First-principles data

formula; space group; functional; remark; result
Mn₂SrK₂F₈; R3̄m; PBE+U; -; largest atomic spin magnetic moment 4.620 Bohr magnetons
PtPdMn4; R-3m; PET-OMat-S (machine-learned potential); not the ground state; "elastic tensor component C11 318.9 GPa; elastic tensor component C12 224.2 GPa; elastic tensor component C13 128.3 GPa; elastic tensor component C33 352.1 GPa; elastic tensor component C44 -33.12 GPa"